We ran r²SCAN+rVV10 on Rb(H₂Se)(SeH) (space group Cmc2₁, #36) and found that its distance to the next valence band is 0.00 eV.
When YAg(SeO4)2 (space group R-3) is calculated with r2SCAN meta-GGA, the computed band gap is 3.4 eV.